DFT results

We ran PBE+D3(BJ) on AlIn3P4 (space group P-43m) (remark: doubtful: it includes the strain energy of another functional's geometry) and found that its excess enthalpy over a mechanical mixture of F4̄3m AlP and F4̄3m InP is 8.969 meV/atom.